r²SCAN+rVV10 predicts that Ag(111) on NaCl(001) (rock salt structure) has an interlayer distance at the interface of 3.12 Å.